Computed values

Compound & Symmetry & Method & Remark & Energy relative to the P-42c structure [meV/atom] \\
\hline
AlPS4 & I222, no. 23 & DFT-LDA & doubtful: it relaxed to a cell whose proportions differ from the given one's by over 8% & 15.03 \\